{"compound": "Re4Tc", "space_group": "R-3m", "system": "wavelength: 633, thickness: 10", "method": "r2SCAN, from the optical spectrum", "plasma energy of the free electrons [eV]": 6.38}
{"compound": "RbHTe", "space_group": "R3m", "method": "DFT (PBEsol)", "magnetic moment [μB/atom]": 0.0}